Calculated properties

crystal & system & theory & remark & result \\
\hline
gas-phase dissociative electron attachment e⁻ + Hf(MeCp)(NMe2)3 → Hf(MeCp)(NMe2)2⁻ + NMe2 & - & r2SCAN-D4//ωB97X-D3(BJ) & not checked against measurements & 0 K thermochemical limit for the reaction 3.59 eV \\
rock salt magnesium monoxide & $\mathrm{Ce_{Mg}}$ defect, q = +2, defect density 1×10²⁰ cm⁻³, without phonon-carrier scattering & PBEsol (partly with r2SCAN force constants) + T-matrix and Boltzmann transport & the same calculation in r2SCAN missed its lab check on dopants that give free carriers; the defect's scattering is probably a little low & LTC at 300 K with the defect modelled solely by changes in interatomic force constants 41.0 W/m·K \\
Cr(CO)6 adsorbed on Ru(0001), with a full layer of H in fcc hollows & coverage 0.99 per nm², intact & r2SCAN+rVV10 & not checked against measurements & adsorption energy, negative when adsorption is favourable -0.45 eV \\
gaseous bis(tert-butyl)tellurium (Te(tBu)2) & C atom (bonded to 3 C and Te; one of 2 alike), molecule in vacuo & RPBE ΔSCF on r2SCAN+rVV10 geometries & its lab check passed, but lacked some of these elements & C 1s photoelectron peak position on a vacuum-referenced binding-energy scale calibrated with one experimental line 290.44 eV; ΔBE(C 1s) vs. gas-phase CH$_4$ (reference C bonded to 4 H) -0.40 eV \\
amorphous InGaZnO4 of low density (5.53 g/cm³) & O atom (neighbours Ga at 1.81 Å (which has 4 O), Zn at 1.92 Å (4 O), In at 2.17 Å (4 O); 3.32 Å from the defect) at an O vacancy (charge 0; the missing O was bonded to 2 In and 1 Ga; nearest metals In at 1.5 Å, Ga at 1.7 Å, In at 2.5 Å, Zn at 3.2 Å and In at 3.5 Å), 1 eV broadening, energy scale calibrated to ZnO's measured peak & r2SCAN with a full core hole & not checked against measurements; a learned potential made the glass & maximum cross-section σ$_{max}$ of the 1st of 3 O K-edge absorption peaks 1.07 Mb; oxygen K-edge photoabsorption cross section at peak 2 of 3 0.59 Mb; maximum cross-section of the 3rd of 3 peaks in the O K-edge absorption spectrum 0.53 Mb \\
reaction Ni(iPr-amd)2* → Ni(CH3CH(CH2)NC(CH3)NCH(CH3)CH3)(iPr-amd)* + H* on Al/Ni-terminated NiAl(110) precovered with 21.9 Ni per nm² & 1.64 nm² cell, iPr-amd: N,N'-diisopropylacetamidinate & harmonic transition-state theory on RPBE//rev-vdW-DF2 & the barrier may be far too high, as the path may not begin at the reactant's lowest pose; may be too fast, as any rise to the separated fragments isn't counted & log₁₀ of the surface reaction probability per collision from the gas phase at 300 °C -15.3 \\
H-terminated Si(111) (one H per surface Si atom) & ordered monolayer of the alkene C20H40 (Si-H* + R-CH=CH2 → Si-CH2CH2R*, R = octadecyl), 5.21 × 10¹⁴ molecules/cm², 2 per cell & r2SCAN+rVV10 on rev-vdW-DF2 geometries & not checked against measurements & ΔE$_{rxn}$ per molecule (vs uncoated surface + gas, negative if favourable) -2.21 eV \\
amorphous oxide with a metal composition of In:Ga:Zn = 3:2:1 & Zn atom (bonded to 5 O; 2.47 Å from the defect) at interstitial H (charge -1; as a hydroxyl; nearest metals Zn at 2.5 Å, Ga at 2.5 Å, In at 2.7 Å, In at 2.8 Å and Ga at 3.0 Å) & HSE06 on r2SCAN geometries & such values missed their lab check; a learned potential made the glass; metals trap two of the electrons, and in HSE06 such forms are almost never as stable as charge +1 & ⁶⁷Zn NMR quadrupolar coupling parameter C_Q -16.8 MHz \\